Computed values

With DFT-HSE06, we obtain for a defect pair of N at the O position and N at the O position in bixbyite indium sesquioxide (charge +2, spin 1, about C2 symmetry, nucleus: In with 5 O at 2.11 to 2.20 Å and 1 N at 2.47 Å, 2.47 Å from the atom with the most spin, mean of 2 alike) (remark: the isotropic part lacks core polarization) a smallest-magnitude principal component of the indium-115 hyperfine interaction of 52.6 MHz, an indium-115 hyperfine tensor eigenvalue with the second-largest absolute value of 54.0 MHz and a largest-magnitude principal value of the ¹¹⁵In hyperfine tensor of 81.2 MHz.